[RPBE] Rh6Ti2B (111) surface in Fm-3m, #225: E_ads(O) from RPBE = -0.55 eV
[RPBE] ordered Zr0.75Ti0.25C (010) surface in Cmmm, #65, slab: large: E_ads(O) from RPBE = -0.261 eV
[RPBE] Sm2Cd7 in P-3m1, (0001) surface (remark: relaxed again to a volume 8% larger than its try's): E_ads(O) from RPBE = 0.10 eV, ΔE_ads(CO) at the RPBE level = -0.66 eV, E_ads(O) − E_ads(CO) (RPBE) = 0.75 eV
[RPBE] SnSb3 (10-14) surface in R-3m, #166 (remark: relaxed again to a volume 9% larger than its try's): E_ads(O) from RPBE = 0.93 eV
[RPBE] ScTi2N3 in Immm, (010) surface: E_ads(O) from RPBE = -0.355 eV
[RPBE] Ag3SrAs2 (0001) surface in R-3m, #166, slab: large (remark: relaxed again to a volume 9% larger than its try's): E_ads(O) from RPBE = -0.239 eV
[RPBE] NbAs in I41md, (001) surface, slab: large: E_ads(O) from RPBE = -2.005 eV
[RPBE] GaZnAu5 (31-1) surface in Cm, #8, slab: large (remark: relaxed again to a b axis 8% longer than its try's): E_ads(O) from RPBE = 0.842 eV, ΔE_ads(OOH) at the RPBE level = 3.59 eV, E_ads(O) − E_ads(OOH) (RPBE) = -2.75 eV
[RPBE] Nb3Si2 (211) surface in P4/mbm, #127: E_ads(O) from RPBE = -2.05 eV
[RPBE] CuZr2Mg (001) surface in P4mm, #99: E_ads(O) from RPBE = -1.77 eV
[RPBE] TaHfSe (110) surface in P4/nmm, #129, slab: large: E_ads(O) from RPBE = -2.34 eV
[RPBE] PdNiP (11-21) surface in P-62m, #189: E_ads(O) from RPBE = 0.48 eV, E_ads(N) from RPBE = 0.97 eV, RPBE adsorption energy difference E_ads(N) − E_ads(O) = 0.489 eV